The reaction HfCl3* + F* → Hf vacancy + HfFCl3(g) at a top Hf atom (originally bonded to 6 F) on HfF4(-111) facet (1.78 nm² supercell) was studied in HSE06-D3(BJ)//r2SCAN+rVV10 (remark: not checked against measurements; a state may be metastable), where its etch product desorption energy equals 2.51 eV.
Within HSE06-D3(BJ)//r2SCAN+rVV10, the reaction Al(HCOO)2* + F* → Al vacancy + AlF(HCOO)2(g) at a top Al atom (originally bonded to 5 F) on (11-20)-oriented α-AlF3 (1.39 nm² supercell) (remark: not checked against measurements) is found to have an etch product desorption energy of 5.58 eV.